Simulation summary

| formula | space group | system | method | remark | result |
|---|---|---|---|---|---|
| AgS2O7 | P-1 | at 300 K | r2SCAN | - | κL along a in a single 100 nm grain 1.2 W/mK; grain-interior phonon thermal conductivity parallel to b at 100 nm grain size 1.3 W/mK; grain-interior phonon thermal conductivity parallel to c at 100 nm grain size 1.3 W/mK |
| La2IrSn2 | C2/m | - | r2SCAN | - | main component Vzz of the EFG tensor at Ir 15.5 ×10²¹ V/m²; Ir quadrupolar asymmetry parameter ηQ 0.12; absolute value of the nuclear quadrupole coupling constant of iridium 306 MHz; highest-frequency Ir NQR line 154 MHz |
| silver zinc phosphate | P21, No. 4 | interstitial O, Δμ from equilibrium with the host's decomposition products | r2SCAN with HSE06 band edges | - | formation energy with the Fermi level at midgap 2.49 eV |
| monoclinic lanthanum vanadate | - | La-on-vanadium antisite, at the chemical potential limit most favorable to the defect | r2SCAN with HSE06 band edges | - | defect formation energy ΔHD,q (q = +4, EF = EV) -2.54 eV; defect formation energy ΔHD,q (q = +3, EF = EV) -0.93 eV; defect formation energy ΔHD,q (q = +1, EF = EV) 1.69 eV; defect formation energy ΔHD,q (q = -1, EF = EV) 6.36 eV; defect formation energy ΔHD,q (q = -2, EF = EV) 8.35 eV |
| MgIrF6 | P312 | - | r2SCAN | - | √⟨u²⟩ per Cartesian component for Mg at 0 K 0.052 Å; √⟨u²⟩ per Cartesian component for Ir at 0 K 0.029 Å; √⟨u²⟩ per Cartesian component for F at 0 K 0.062 Å |
| HfIrAl2 | Cmcm, No. 63 | Mössbauer hyperfine parameters of 193Ir | r2SCAN | - | nuclear quadrupole splitting of Ir 2.53 mm/s; main component Vzz of the EFG tensor at Ir 16.1 ×10²¹ V/m²; Ir quadrupolar asymmetry parameter ηQ 0.36 |
| LaScIr2Ga2 | P-3m1, No. 164 | Mössbauer hyperfine parameters of 193Ir | r2SCAN | - | nuclear quadrupole splitting of Ir 4.60 mm/s; main component Vzz of the EFG tensor at Ir 29.8 ×10²¹ V/m²; Ir quadrupolar asymmetry parameter ηQ 0.00 |
| Cs2LiVCl6 | P-3m1 | - | r2SCAN+U+rVV10 | - | asymptotic Curie temperature -3.5 K |
| KFeUS3 | Cmcm, No. 63 | - | r2SCAN | - | density of states at the Fermi level 0.33 per eV per atom |
| cesium platinum iodide | Fm-3m, No. 225 | - | HSE06 + spin-orbit coupling | - | undoped conductivity σ divided by scattering time τ at 600 K 0.00049 ×10¹⁸ per Ω m s; undoped conductivity σ divided by scattering time τ at 900 K 0.026 ×10¹⁸ per Ω m s |
| ScZrAu2Zn2 | P-3m1, No. 164 | Mössbauer hyperfine parameters of 197Au | r2SCAN | - | nuclear quadrupole splitting of Au 4.01 mm/s; main component Vzz of the EFG tensor at Au 37.8 ×10²¹ V/m²; Au quadrupolar asymmetry parameter ηQ 0.00 |
| VCo2Ir | P4/mmm, No. 123 | - | r2SCAN | - | universal anisotropy index A^U 1.2 |
| Sc4Co2CuZn | R-3m, No. 166 | - | r2SCAN + spin-orbit coupling | - | magnetocrystalline anisotropy K -0.0049 MJ/m³; E_MCA -0.0021 meV per magnetic atom |
| MnPd6Ag | P4/mmm, No. 123 | - | r2SCAN + spin-orbit coupling | - | orbital moment per Mn atom (M ∥ c) 0.015 μ_B; μ_orb of Mn (spins ∥ a) 0.016 μ_B |
| InSbTe2 | R3m, No. 160 | - | r2SCAN + spin-orbit coupling | The undoped crystal's own electrons and holes change the coefficient by 10 μV/K or more up to 10²⁰ per cm³ at 300 K, up to 10²⁰ at 600 K and up to 10²⁰ at 900 K, and the second set's often at heavier doping and lower temperature too. Those values hang on the overlap, and on giving electrons and holes the same relaxation time. r2SCAN can close a real gap. HSE06 gives these bands no gap | intrinsic thermopower at 900 K 1 μV K⁻¹ |
| Li4Ba3Sn8 | C2/m, No. 12 | - | r2SCAN + spin-orbit coupling | The undoped crystal's own electrons and holes change the coefficient by 10 μV/K or more up to 10²⁰ per cm³ at 300 K, up to 10²¹ at 600 K and up to 10²¹ at 900 K, and the second set's often at heavier doping and lower temperature too. Those values, of which some even have their sign reversed, hang on the overlap, and on giving electrons and holes the same relaxation time. r2SCAN can close a real gap. HSE06 gives these bands no gap | Seebeck coeff. (intrinsic, 3rd most conductive direction, 300 K) -9 μV K⁻¹; Seebeck coeff. (intrinsic, 3rd most conductive direction, 600 K) 1 μV K⁻¹ |
| Hf2AuIn | P4/mmm | 197Au Mössbauer spectrum | r2SCAN | - | nuclear quadrupole splitting of Au -2.38 mm/s; main component Vzz of the EFG tensor at Au -22.5 ×10²¹ V/m²; Au quadrupolar asymmetry parameter ηQ 0.00 |
| zinc manganite | I41/a, No. 88 | - | r2SCAN + spin-orbit coupling | - | orbital moment per Mn atom (M ∥ c) 0.001 μ_B; μ_orb of Mn (spins ∥ a) -0.013 μ_B |
| Ra3Ir(CN)3 | P63/m, No. 176 | - | r2SCAN | - | main component Vzz of the EFG tensor at Ir 32.8 ×10²¹ V/m²; Ir quadrupolar asymmetry parameter ηQ 0.00; absolute value of the nuclear quadrupole coupling constant of iridium 648 MHz; highest-frequency Ir NQR line 324 MHz |
| ScF3 | Pm-3m | Ti on Sc's site, in the growth that favours it most | r2SCAN with HSE06 band edges | - | formation energy with the Fermi level at midgap -1.20 eV |
| K2CuGa3Se6 | C2/c, No. 15 | geometry: r2SCAN-rVV10 | G₀W₀@r2SCAN | - | calculated electronic band gap 2.72 eV |
| K3AuPb4 | Pmmn, No. 59 | - | r2SCAN | - | main component Vzz of the EFG tensor at Au -38.2 ×10²¹ V/m²; Au quadrupolar asymmetry parameter ηQ 0.16; absolute value of the nuclear quadrupole coupling constant of gold 506 MHz; highest-frequency Au NQR line 254 MHz |
| Ti2FeRhSb2 | R3m, No. 160 | - | r2SCAN + spin-orbit coupling | - | E_MCA -0.14 meV per magnetic atom |
| BaAuSe3 | P21/m, No. 11 | free holes | HSE06 + spin-orbit coupling | - | S (600 K, doping 1e+18 cm⁻³) 0 μV K⁻¹ |